DFT results

r²SCAN predicts that orthorhombic Fe$_{5}$B$_{2}$ in Cmmm has an elongation of the equilibrium shape of 1.052, a flatness of the equilibrium shape of 1.01, a share of the equilibrium shape on its main form of face of 32 %, a mean surface energy of the equilibrium shape of 2.70 J/m², a formation energy of a 5 nm particle of 0.020 eV per atom and a sphericity of the equilibrium shape of 0.95.
r²SCAN predicts that hexagonal Ir$_{12}$Ce$_{2}$Si$_{7}$ in P-6 has an elongation of the equilibrium shape of 1, a flatness of the equilibrium shape of 1.05, a mean surface energy of the equilibrium shape of 2.16 J/m², a formation energy of a 5 nm particle of -0.630 eV per atom and a sphericity of the equilibrium shape of 0.95.